RuWN2 (R-3m, No. 166), fixed TiWN2 cell
functional: PBEsol
mean distance to the nearest neighbour: 2.123 Å
mean distance from the Ru site to its 6 nearest neighbours: 2.118 Å

KBiHf2O6 (Fm-3m)
functional: PBE
density: 8.191 g/cm³
mean distance to the nearest neighbour: 2.243 Å
lattice constant a: 8.284 Å
mean distance from the Bi site to its 12 nearest neighbours: 2.929 Å

NiWO4 (Cmmm, No. 65), spin polarization neglected
functional: LDA
remark: doubtful: it includes the strain energy of another functional's geometry
energy relative to the ferromagnetic start: 15.89 meV per Ni atom

K2AgSbI6 (Fm-3m, No. 225)
functional: HSE06@PBE
computed smallest direct gap: 2.028 eV